Within rev-vdW-DF2, the reaction (Cp)* → cyclo[CCHCHCHCH]* + H* on Si/Ti-terminated Ti5Si3(0001) (remark: not checked against measurements; the program warned about an electronic state) is found to have an energy of reaction with all species adsorbed separately of -0.90 eV.
Within optB88-vdW//rev-vdW-DF2, *CH$_3$OH → *CH$_3$O + *H on Mo(321) predosed with fluorine to 10.8 atoms nm⁻² (1.11 nm² cell) (remark: not checked against measurements) is found to have an energy of reaction with all species adsorbed separately of -0.82 eV.
Within rev-vdW-DF2, the reaction Hf(N(CH3)2)CpN* → Hf(N(CH3)2)(Cp)* + N* on Hf/N-terminated HfN(100) (remark: this method puts whole depositions too far uphill) is found to have an energy of reaction with all species adsorbed separately of 2.30 eV.
the reaction AlHCl* → AlCl* + H* on Al-terminated NiAl(100) was studied in optB88-vdW//rev-vdW-DF2 (remark: this method puts whole depositions too far uphill), where its energy of reaction with all species adsorbed separately equals -0.34 eV.
Within RPBE//rev-vdW-DF2, the reaction OH* → H* + O* on Ru/Si-terminated CsCl-type RuSi(110) precovered with 12.3 Si per nm² (0.97 nm² cell) (remark: not checked against measurements) is found to have an energy of reaction with all species adsorbed separately of -1.11 eV.
Within RPBE//r²SCAN+rVV10, the reaction SiH3* + H* → SiH2* + H2(g) (elimination from an adsorbed fragment; the group's H leaves with the other site's H) at an atom of a step's edge and a top atom bonded to it (C-SiH3 and Si-H) on otherwise H-terminated 4H-SiC(0001) with bilayer steps (2.62 nm² cell) (remark: not checked against measurements) is found to have a reaction energy to the separated products of 1.50 eV, an energy change of reaction up to the adsorbed products of 1.50 eV and a desorption energy of the gaseous product of -0.01 eV.
the reaction cyclo[CH2CHCHCHCHCH]* → C6H6* + H* on Rh(100) was studied in r²SCAN+rVV10//rev-vdW-DF2 (remark: not checked against measurements), where its energy of reaction with all species adsorbed separately equals -0.93 eV.
Within r²SCAN+rVV10, the etch step (*N)(*O)2Si(NH2) + HF(g) + H2O(g) → (*O)2SiF(NH2) + *NH + H2O(g) (HF breaking the Si-N back bond, with H2O as the proton's relay) on a-Si$_2$N$_2$O slab carrying 1.7 NH$_2$, 3.4 OH and 3.4 NH per nm² of surface (at the Si that starts bonded to O at 1.63, O at 1.64, N at 1.71 and N at 1.72 Å, whose 1.72 Å bond breaks, 1.18 nm² cell) (remark: not checked against measurements; its edge-sharing tetrahedra may be unusually reactive; one patch of a glass that a learned potential made; one site of one small amorphous model; the surface is metastable, as it has a lower form) is found to have a ΔE (separated reactants → separated products) of -0.68 eV, a reaction energy ΔE$_r$ (free reactants to adsorbed products, desorption excluded) of -1.28 eV and a desorption energy of the gas-phase product of 0.60 eV.
Within optB88-vdW//rev-vdW-DF2, *CH$_3$OH → *CH$_2$OH + *H on Ir(111) predosed with oxygen to 9.7 atoms nm⁻² (1.03 nm² cell) (remark: not checked against measurements; the layer rearranges into a higher form than its reference, and a lower one may exist; the search may have missed a lower arrangement of the layer) is found to have an energy of reaction with all species adsorbed separately of 0.73 eV.
the reaction CH3OH* → CH3O* + H* on Ru(0001) precovered with 1.9 (Cp) per nm² (1.59 nm² cell) was studied in RPBE//rev-vdW-DF2 (remark: not checked against measurements), where its energy of reaction with all species adsorbed separately equals -0.49 eV.
Within HSE06-D3(BJ)//r²SCAN+rVV10, the etch step (*N)3SiF + FNO(g) → (*N)2SiF2 + *N(NO) (FNO breaking the Si-N back bond) on amorphous Si$_3$N$_4$ with F and NH surface densities of 4.3 and 4.3 nm⁻², respectively (at the Si that starts bonded to F at 1.58, N at 1.73, N at 1.77 and N at 1.80 Å, whose 1.77 Å bond breaks, 1.16 nm² cell) (remark: not checked against measurements; its edge-sharing tetrahedra may be unusually reactive; one patch of a glass that a learned potential made; one site of one small amorphous model; the surface is metastable, as it has a lower form) is found to have an energy of the product state with respect to the non-interacting reactants of -1.25 eV.
Within rev-vdW-DF2//r²SCAN+rVV10, the etch step ClF3(g) → ClF (near the surface, with no covalent bond to it) + F (on 1 As) + F (on 1 In) (ClF3 breaking its Cl-F bond) on bare (110)-oriented In$_{0.5}$Ga$_{0.5}$As substrate (1.46 nm² cell) (remark: not checked against measurements; a lower product lies off this path; the alloy is an ordered stand-in) is found to have an energy of the product state with respect to the non-interacting reactants of -4.04 eV.
Within HSE06-D3(BJ)//r²SCAN+rVV10, the etch step (*Si)2SiBr2 + HBr(g) → (*Si)SiBr3 + *SiH (HBr breaking the Si-Si back bond; once the site has reacted with 1 Br2) on Si(100)-(2×1):Br with one Br on each dimer atom (1.18 nm² cell) (remark: not checked against measurements; includes the strain of a crowded layer; one ligand starts as a bridge to another atom; other bonds change too) is found to have a reaction energy ΔE$_r$ from the isolated reactants to the product of 0.30 eV and a ΔE$_{rxn}$ (separated reactants → product, most favourable site found) of -0.48 eV.
Within RPBE//rev-vdW-DF2, the reaction CH3CH2CH2CH2* → CH3CH2CH2CH* + H* on Al/Ru-terminated RuAl(110) (remark: not checked against measurements) is found to have an energy of reaction with all species adsorbed separately of -0.28 eV.
Within RPBE//r²SCAN+rVV10, the ligand transfer Cl* + HCOOH → HCOO* + HCl, which hands HCOO to a top Hf atom (originally bonded to 4 O and 3 Cl) on Cl-covered monoclinic HfO$_2$(-111), 9.2 Cl atoms/nm² (1.31 nm² cell) (remark: not checked against measurements; a far lower form of the product probably exists; includes the strain of a crowded layer; the product has a lower form) is found to have a ΔE$_{rxn}$ (separated reactants → separated products) of 0.43 eV.
Within optB88-vdW//rev-vdW-DF2, cyclo[CH$_2$CH$_2$CHCHCH]* decomposition to adsorbed cyclopentadiene and adsorbed atomic hydrogen on Si-terminated Mo$_5$Si$_3$(110) (remark: not checked against measurements) is found to have an energy of reaction with all species adsorbed separately of -0.30 eV.